Calculations on Hf$_{0.5}$Zr$_{0.5}$O$_{2}$ in the tetragonal P42/nmc structure with Sb replacing 12.5% of the cations, charge-balanced by vacancies on 3.12% of the O sites (fully relaxed Hf$_{14}$Zr$_{14}$Sb$_{4}$O$_{62}$ supercell, one special quasi-random structure) with DFT-LDA (remark: not checked against measurements; the tetragonal cell is distorted, and is tetragonal only on average) yield an average ion-clamped dielectric constant ε$_{∞}$ of 5.61.
Calculations on P21/c HfO$_{2}$ with 18.8% of the cations replaced by La, charge-balanced by O vacancies at 4.69% site concentration (fully relaxed Hf$_{26}$La$_{6}$O$_{61}$ supercell, one special quasi-random structure) with r²SCAN+rVV10 (remark: not checked against measurements) yield an average ion-clamped dielectric constant ε$_{∞}$ of 4.48.